Calculated properties

- BaNiTeO6 [P312]: r²SCAN+U mean Bader charge (Ba) 1.71 e, mean Bader charge (Ni) 1.57 e, mean Bader charge (Te) 3.40 e, mean Bader charge (O) -1.11 e
- ScCrC$_{2}$ [P6$_{3}$/mmc]: r2SCAN meta-GGA mean Bader charge (Sc) 1.67 e, mean Bader charge (Cr) 1.08 e, mean Bader charge (C) -1.38 e
- Cs$_{2}$LiHfSb$_{2}$ [Ibam]: r²SCAN+rVV10 mean Bader charge (Cs) 0.68 e, mean Bader charge (Li) 0.87 e, mean Bader charge (Hf) 1.29 e, mean Bader charge (Sb) -1.76 e
- orthorhombic LuOsH₅ [Cmcm]: r2SCAN meta-GGA mean Bader charge (Lu) 1.99 e, mean Bader charge (Os) 0.12 e, mean Bader charge (H) -0.42 e